Computed values

SiGe:Mg (F-43m, N_Mg = 7.3×10²⁰ cm⁻³, 3.12% of Ge sites), ordered alloy, periodic array of neutral dopants, at the undoped r2SCAN lattice, site symmetry -43m by r2SCAN (remark: not checked against measurements) → average Mg nearest-neighbor distance 2.530 angstrom, shift of Mg away from its nominal lattice site 0.00 angstrom, total spin moment per impurity 0.80 μB, average bond length of the replaced host atom before doping 2.402 angstrom